With r2SCAN+rVV10, we obtain for a Si dangling bond (backed by two Si and one Ge, a model of the Pb1 centre) near the interface of SiO2 on pseudomorphic Si0.5Ge0.5(001) with the in-plane lattice constant of Si (1.0 Å into the Si0.5Ge0.5 from interface 1, total charge 0, reaction: Si• + HCl → Si-Cl + H) (remark: one path at one site in one model; a route with other bond changes is lower; not checked against measurements) an ETS relative to neutral DB + HCl(g) of 1.30 eV.
Calculations on a Si dangling bond (backed by three Si) near the interface of HfSiO4 on Si(001) (0.6 Å into the Si from interface 1, the upper (001) face of Si against HfSiO4, total charge 0, reaction: among the atoms of Si• + HCl, a step that breaks Cl-H and forms Si-H) with HISS (remark: one path at one site in one model; a more direct path may be much lower; not checked against measurements) yield an ETS relative to neutral DB + HCl(g) of 0.90 eV.